Computed values

At the DFT-r2SCAN level, Sr$_2$BiIrO$_6$ (P2$_1$/c, monoclinic) shows a states at Fermi level with spin-orbit coupling of 0.18 per eV per atom.